formula, space group, case, theory, result, experiment
hexagonal Laves phase Be2W, -, -, r2SCAN, length of lattice vector a 4.440 Å; cell length c 7.305 Å, "a = 4.446, c = 7.289 Å (MgZn2 type (C14), X-ray diffraction)"
UScS3, No. 63, "substitutional As impurity at the S site (site 1 of 2), 8.33% As-doped", PBEsol, length of lattice vector a 3.671 Å; lattice constant b 12.04 Å; cell length c 8.961 Å; avg. dopant–NN distance (4 neighbors) 2.731 Å; ΔV_atom/V_atom 0.917 %, -
CoNi3Si4, R3, -, r2SCAN, length of lattice vector a 6.288 Å; cell length c 7.639 Å, -
ZrSnS3Se, No. 44, -, r2SCAN, length of lattice vector a 7.413 Å; lattice constant b 7.527 Å; cell length c 10.64 Å, -
HfWTi2O8, -, "(100) film, approximately 10 Å in thickness, {100}-oriented with respect to the parent tetragonal axes", PBEsol, length of lattice vector a 6.026 Å; lattice constant b 6.717 Å; mean nearest-neighbor separation 1.903 Å; thickness d from the bottommost to the topmost atom 9.228 Å, -
PtIn5, No. 12, "substitutional Tl impurity at the In site (site 3 of 4), on 1 of 20 sublattice sites", PBEsol, length of lattice vector a 9.925 Å; lattice constant b 9.991 Å; cell length c 7.407 Å; avg. dopant–NN distance (9 neighbors) 3.129 Å; ΔV_atom/V_atom 0.598 %, -
TiRuFeGe, F-43m, -, r2SCAN, length of lattice vector a 5.907 Å; ρ 8.940 g/cc; mean nearest-neighbor separation 2.558 Å; smallest interatomic separation 2.558 Å, -
In4P3Sb, Pmm2, -, r2SCAN, length of lattice vector a 4.289 Å; lattice constant b 8.593 Å; cell length c 6.051 Å, -